[LDA] zirconium zinc gallium germanide (Zr3ZnGa3Ge2) in P-62m, no. 189: density of electronic states g(E) within roughly 0.2 eV on either side of the Fermi level = 0.571 states/eV per atom
[r2SCAN] LaTaPO in P4/nmm, no. 129: density of electronic states g(E) within roughly 0.2 eV on either side of the Fermi level = 0.383 states/eV per atom
[HSE12s+SOC] lithium copper silicide (LiCu2Si) in Fm-3m, no. 225: density of electronic states g(E) within roughly 0.2 eV on either side of the Fermi level = 0.189 states/eV per atom, average electron speed at the Fermi level = 12.84 10⁵ m/s
[LDA (VWN)] AuCd-type NbPt, [001] axis strained uniaxially by +0.8%: density of electronic states g(E) within roughly 0.2 eV on either side of the Fermi level = 0.868 states/eV per atom, average electron speed at the Fermi level = 3.997 10⁵ m/s